First-principles data

Formula & Space group & System & Method & Volume per atom [Å^3/atom] \\
\hline
Zr3HfSi4 & Pm & - & HSE06 & 17 \\
CsInBr$_2$ & R$\bar{3}$m & (0001)-plane biaxial strain: +2.25% & mBEEF & 45 \\